DFT results

## hydroxylated low-cristobalite SiO₂(101) with 4.9 non-geminal silanols per nm², etch step (*CH2)2(*O)SiF + H2O(g) → (*CH2)(*O)SiF(OH) + *CH3 (H2O breaking the Si-C back bond; CH2 in place of two of the site's O neighbours), simulation cell with a 1.63 nm² cross-section parallel to the surface
r²SCAN+rVV10 results
Si-O separation at the saddle point (bond formed in the reaction): 1.78 angstrom
C-H separation at the saddle point (bond formed in the reaction): 1.45 angstrom
r(O-H) at the TS, bond broken: 1.16 angstrom
r(Si-C) at the TS, bond broken: 2.25 angstrom
ν_imag of the transition state (lower bound): 1179 1/cm